Crystal	Case	Functional	Remark	ZPE contribution to E<sub>coads</sub> of both molecules before reaction [eV]
β-Si<sub>3</sub>N<sub>4</sub>(0001) (OH: 6.0 nm⁻², NH: 6.0 nm⁻²)	etch step (*N)2(*NH)Si(OH) + HF(g) + NH3(g) → (*N)(*NH)SiF(OH) + *NH + NH3(g) (HF breaking the Si-N back bond (to *N), with NH3 as the proton's relay), A<sub>cell</sub> = 1.50 nm²	r²SCAN+rVV10	a proton is already shared or passed in the adsorbed state; the surface is metastable, as it has a lower form	0.18